Computed values

crystal & space group & system & theory & remark & result \\
\hline
TiMo$_{3}$CN$_{3}$ & P3m1 & (11$\bar{2}$0) plane strained biaxially by -2.25% & PBE & - & density of states N(E) averaged over approximately E$_{F}$ ± 0.4 eV 0.441 states/eV per atom; E$_{strained}$ − E$_{unstrained}$ 23.16 meV atom⁻¹; average in-plane normal stress (+ tensile, − compressive) -16.38 GPa \\
MnFe2Ni9 & P4/mmm & +0.75% biaxial strain in the (001) plane & RPBE & - & density of states N(E) averaged over approximately E$_{F}$ ± 0.4 eV 0.755 states/eV per atom; spin polarization ratio near the Fermi energy -38.75 %; maximum site-projected spin moment 3.192 μ_B \\
HfZr3N4 & P-6m2 & - & r2SCAN & - & density of states N(E) averaged over approximately E$_{F}$ ± 0.4 eV 0.248 states/eV per atom; E − E(P$\bar{3}$m1 order, 25% unlike pairs) 0.030 meV atom⁻¹ \\
Ga3B3N5P & P3m1 & - & SCAN & - & density of states N(E) averaged over approximately E$_{F}$ ± 0.4 eV 0.117 states/eV per atom \\
Co$_{4}$Cu$_{3}$ & P3m1 & [1$\bar{1}$00]–[11$\bar{2}$0] shear strain: +4.5% & PBE & - & density of states N(E) averaged over approximately E$_{F}$ ± 0.4 eV 0.771 states/eV per atom; spin polarization ratio near the Fermi energy -52.69 %; maximum site-projected spin moment 1.592 μ_B \\
Ba2LaCu3O7 & Pmmm & +3% uniaxial strain along [001] & PBEsol & doubtful & density of states N(E) averaged over approximately E$_{F}$ ± 0.4 eV 0.331 states/eV per atom; applied uniaxial stress (σ > 0 for tension) 3.892 GPa \\
Ti$_{3}$Ta$_{2}$Al$_{11}$ & P4mm & ε = +3.6% along [100], all other strain components zero & PBE & - & density of states N(E) averaged over approximately E$_{F}$ ± 0.4 eV 0.433 states/eV per atom \\
Fe$_{9}$CoPd$_{2}$ & P4/mmm & (001) plane strained biaxially by +1.5% & r2SCAN & - & density of states N(E) averaged over approximately E$_{F}$ ± 0.4 eV 0.596 states/eV per atom; spin polarization ratio near the Fermi energy -57.01 %; maximum site-projected spin moment 3.031 μ_B \\